Calculated properties

According to DFT-r2SCAN, a substitutional Cd impurity at the Ce site in ceria (CeO2) [Fm-3m] (remark: this charge state isn't settled) has a Bader charge of the Cd atom in charge state +3 of 1.45 e, a Bader charge of the Cd atom in charge state +1 of 1.38 e, a Bader charge of the Cd atom in charge state 0 of 1.40 e and a Bader charge of the Cd atom in charge state -2 of 1.38 e.